Computed values

1. elementary step BH3* + F* → BH2* + HF* on W(110): harmonic transition-state theory on optB88-vdW//rev-vdW-DF2 (remark: the same calculation in rev-vdW-DF2 missed its lab check on barriers) log10 of the forward reaction rate per site in s⁻¹ at unit coverages and 200 °C -5.1, log10 of the forward reaction rate per site in s⁻¹ at unit coverages and 300 °C -2.0, log10 of the forward reaction rate per site in s⁻¹ at unit coverages and 400 °C 0.3, log10 of the reverse reaction rate per site in s⁻¹ at unit coverages and 300 °C 8.8
2. gas-phase reaction SiH2Me2 → SiMe2 + H2: transition-state theory on PBE0-D3(BJ) (remark: not checked against measurements) common logarithm of the unimolecular rate coefficient in the high-pressure limit (s⁻¹), 200 °C -15.7, common logarithm of the unimolecular rate coefficient in the high-pressure limit (s⁻¹), 300 °C -10.6, common logarithm of the unimolecular rate coefficient in the high-pressure limit (s⁻¹), 400 °C -7.0
3. model 3 of a 4H-SiC slab with SiO2-covered polar surfaces, C atom (bonded to 1 O at 1.48 Å and 3 Si at 1.89 to 1.91 Å; 3.2 Å from the defect's centre; 0.8 Å into the 4H-SiC from the interface at the C face (000-1) of 4H-SiC) at a C dangling bond (backed by three Si) with added F (charge 0; at the interface at the C face (000-1) of 4H-SiC) in a stack: PBEsol ΔSCF on HSE06 geometries (remark: atoms' shifts narrowly missed their lab check; one small model of the interface) XPS binding-energy shift of C 1s from the same atom's defect-free value 0.03 eV, initial-state term of ΔEB(C 1s) relative to the same atom in the defect-free model 0.04 eV, final-state contribution to the C 1s core-level shift relative to the same atom without the defect -0.01 eV
4. ZnInGaO4 (R3m), interstitial Ag: DFT-HSE06 (remark: a lower state may be missing; this method missed its lab check) lowest stable charge state q 0.00 e
5. reaction IrF6* + AlI2* → IrF5* + AlFI2* on the Al/Ir-terminated IrAl(110) surface: RPBE//rev-vdW-DF2 (remark: this method puts whole depositions too far uphill; the surface itself rearranges) energy of reaction with all species adsorbed separately -3.45 eV
6. MoHCp2 adsorbed on Mo/Si-terminated tetragonal MoSi2(110): rev-vdW-DF2 minimum adsorbate–surface Mo–Si distance 2.46 Å, shortest bond from adsorbate Mo to surface Mo 2.73 Å, minimum adsorbate–surface C–Mo distance 2.49 Å, minimum adsorbate–surface H–Mo distance 1.90 Å, length of the longest Mo-C bond within the adsorbed species 2.40 Å, longest C–C bond in the adsorbed species 1.51 Å
7. cleavage of hydrogen from surface-bound CH3CH2CH2CH2, with CH3CH2CH2CH and H both staying adsorbed, on tetragonal WSi2(112) terminated by silicon: rev-vdW-DF2 (remark: the barrier may be too low, as DFT didn't follow the whole path) r(C···H) of the scissile bond in the transition structure 1.76 Å, magnitude of the TS imaginary frequency with the slab atoms held fixed 705 1/cm, Bader charge on the adsorbate in the transition state (net) -1.08 e, ZPE correction to the forward barrier -0.17 eV
8. OH-terminated amorphous SiO2 (4.1 OH nm⁻²), MoCl5 adsorbed on a full inhibitor layer of tris(dimethylamino)(methyl)silane (bound by SiMe(NMe2)3 + H* → SiC5H15N2* + C2H7N; 1.4 per nm²), surface cell area 1.45 nm², p = 10 Pa: transition-state theory on rev-vdW-DF2//r²SCAN+rVV10 (remark: not checked against measurements; one patch of a glass that a learned potential made; the adsorbed precursor is ionized, so this holds only at about one per cell; the slab has a lower form; with estimated vibrations) log10(equilibrium coverage) of the molecularly adsorbed species at 400 °C, as a fraction of sites and with reactions neglected -8.2
9. Ru (P63/mmc), free-standing 0.21 nm thick (0001) film, 1 atomic layer, 300 K, current along [1-100]: PBEsol on rescaled r²SCAN geometries (remark: not checked against measurements) ballistic conductance normalised to width 10.1 G₀/nm, Sharvin conductance per unit area 3.68 ×10¹⁵ S/m², Sharvin conductance per unit area relative to the bulk value 2.60, bulk-normalized conductivity (CRTA, same τ as bulk) 2.74, ratio of majority-spin to total ballistic conductance 41 %
10. wurtzite AlN co-doped with Be (16.7% of cation sites) and Ti (16.7% of cation sites), fully relaxed, single Al32Be8Ti8N48 SQS, single domain: r²SCAN+rVV10 (remark: this method missed its lab check) piezoelectric charge coefficient (d33) 12.5 pm/V, piezoelectric charge coefficient (d31) -4.1 pm/V, piezoelectric charge coefficient (d15) -0.9 pm/V, effective d33,f of a film clamped by its substrate, along c 8.63 pm/V
11. amorphous In-Ga-Zn oxide (In:Ga:Zn = 1:3:2), Zn atom (bonded to 4 O; 3.18 Å from the defect) at an O vacancy holding one H (charge -1; as H on metal; the missing O was bonded to 1 In, 1 Ga and 1 Zn; nearest metals Zn at 1.5 Å, Ga at 1.6 Å, In at 2.4 Å, Ga at 3.1 Å and Zn at 3.3 Å): LAK on r²SCAN geometries (remark: such values missed their lab check; a learned potential made the glass; the structure isn't a minimum in HSE06; metals trap two of the electrons, and in HSE06 such forms are almost never as stable as charge +1) ⁶⁷Zn quadrupole coupling C_Q (eQV_zz/h) 20.3 MHz
12. bare Pt(111), one impact of a neutral 6.8 eV Xe atom, incident at 30° from the normal, on a line that passes 1.38 Å from Pt at the top and 1.12 Å from Pt at the top, slab at 0 K, at the moment of the greatest force on the projectile: PBEsol on r²SCAN geometries (remark: not checked against measurements; one trajectory, not a mean) potential energy referenced to the undisturbed surface and a distant projectile 2.67 eV
13. isolated neutral Se–Bi atom pair, lowest unrestricted SCF solution located: scalar-relativistic r²SCAN S² expectation value at an internuclear distance of 0.35 Å 0.75, S² expectation value at an internuclear distance of 0.4 Å 3.76, S² expectation value at an internuclear distance of 0.45 Å 3.77, S² expectation value at an internuclear distance of 0.5 Å 3.85, S² expectation value at an internuclear distance of 0.6 Å 3.81, S² expectation value at an internuclear distance of 0.7 Å 3.76
14. B-doped 4H-SiC (P6₃mc, 0.781% of C sites substituted, 3.8×10²⁰ cm⁻³), r2SCAN cell dimensions of the dopant-free crystal, periodic neutral dopants, k site 4-fold coordinated by Si, local point group 3m, spin-orbit effects excluded: DFT-r2SCAN (remark: not checked against measurements; another form is close in energy, and other methods may prefer it; its carriers are neither clearly free nor bound; the valence band edge is ill-defined) computed mean in-gap impurity-band position ⟨EIB⟩ − E_VBM (majority spin) 0.07 eV, computed low-energy edge of the spin-majority impurity band (IB) in the forbidden gap, measured from the VB top -0.10 eV, computed upper limit of the majority-spin band of impurity gap states above the valence-band maximum (VBM) 0.16 eV, occupied fraction of the impurity-derived majority-spin gap states 81 %, B character of the majority-spin in-gap impurity band 13 %, contribution of the atoms neighboring B to the majority-spin in-gap impurity band 12 %
15. molybdenum (Mo) (Im-3m), vacancy-mediated Ni diffusion, substituting for Mo, as a complex with a vacant Mo site: optB86b-vdW on r²SCAN geometries (remark: not checked against measurements) barrier to long-range 3D migration 1.04 eV, energy of the highest solute–vacancy exchange transition state above the lowest-energy solute–vacancy pair 0.59 eV, solute–vacancy binding enthalpy at 0 K (positive when the pair is bound) 0.24 eV
16. monoclinic HfO2 (P21/c), Li on Hf's site, charge -2, spin 1/2, about C1 symmetry, nucleus: O with 3 Hf at 2.04 to 2.18 Å, 2.73 Å from the atom with the most spin: DFT-HSE06 (remark: this charge is never the stable one) ¹⁷O HFC principal value Aii (lowest in magnitude) -2.51 MHz, ¹⁷O A-tensor eigenvalue of intermediate magnitude -2.86 MHz, ¹⁷O HFC principal value Aii (greatest in magnitude) -22.9 MHz, core contribution to the ¹⁷O Fermi contact term 5.50 MHz
17. dissociation of an isolated CH2FCF2 molecule into CH2FCF and F⁻ upon capture of a free electron, parent molecule: 1,1,2-trifluoroethyl radical: PBE0-D3(BJ)//ωB97X-D3(BJ) (remark: not checked against measurements) thermochemical threshold Eth(0 K) 1.57 eV
18. the gas-phase dissociation HfBr(NMe2)2⁻ → HfBr(NMe2)⁻ + NMe2: ωB97M-V//ωB97X-D3(BJ) (remark: not checked against measurements) ΔE of dissociation at 0 K 3.67 eV
19. Sn adatom on a free-standing GaS monolayer containing a single top-layer S vacancy: RPBE on r²SCAN+rVV10 geometries (remark: not checked against measurements; from below, a trap on the path costs more to leave; assumes that the spin changes freely) crossing barrier from the upper face to the lower face, with the landed adatom as initial state 2.51 eV, Eb(bottom→top) through the sheet, referenced to the landing site 1.51 eV
20. fluorite-type nickel disilicide, substitutional Cu on the Ni site (Cu_Ni): RPBE (remark: not checked against measurements) principal value of the isotropic elastic dipole tensor, P (positive = expansive) 4.7 eV
21. Si(001) 2×1 surface with the first layer replaced by Ge, without co-adsorbates, reaction H* + H* → H2(g) (recombinative desorption) at neighbouring atoms of two dimers in one row (Ge-H and Ge-H), in-plane supercell area 2.36 nm²: transition-state theory on rev-vdW-DF2//r²SCAN+rVV10 (remark: r2SCAN+rVV10 missed its lab check on barriers; a state with two lone dangling bonds may have a lower, spin-polarized form) log10(k/s⁻¹) from the start of the reaction path at 400 °C 4.3, log10(k/s⁻¹) from the start of the reaction path at 600 °C 6.4, log10(k/s⁻¹) from the start of the reaction path at 800 °C 7.7, log10(k/s⁻¹) from the start of the reaction path at 1000 °C 8.6
22. bare copper(110), reaction Hf(NMe2)4 → Hf(NMe2)3* + NMe2* (Hf(NMe2)4 = tetrakis(dimethylamido)hafnium) at a full inhibitor layer of butanethiol (bound by BuSH → C4H9S* + ½ H2; 5.6 per nm²), surface cell area 1.08 nm², p = 10 Pa: transition-state theory on rev-vdW-DF2//r²SCAN+rVV10 (remark: not checked against measurements; a surface atom is drawn up, over an unknown barrier; from a constrained structure, not a true saddle; the inhibitors move aside, over an unknown barrier; with estimated vibrations) decadic logarithm of the rate coefficient in s⁻¹ for reaction out of the adsorbed state at 250 °C -31.6
23. periodically repeated stack of (100)-oriented TiO2 and ZrO2 layers on a common anatase lattice, 2 and 1 cation planes in turn, stress-free, space group C2/m, the ideal anatase cell's axes, single domain at 0 K and fixed strain: r²SCAN+rVV10 with PBEsol's Born charges and ε∞ (remark: this method missed its lab check) out-of-plane dielectric constant between fields of ±1 MV/cm 54.6, induced dipole moment per unit volume perpendicular to the layers at 1 MV/cm 4.75 μC/cm², energy storage density at 1 MV/cm perpendicular to the layers 2.35 J/cm³
24. Pca2₁ ZrO2 with 9.38% Mg on cation sites, compensated by vacancies on 4.69% of O sites, zero stress, single Zr29Mg3O61 SQS, homogeneous polarization switching via the tetragonal phase: r²SCAN+rVV10 (remark: not checked against measurements; a more distorted form of the stress-free polar phase is lower; probably an upper bound) activation barrier for ferroelectric switching 17.1 meV per formula unit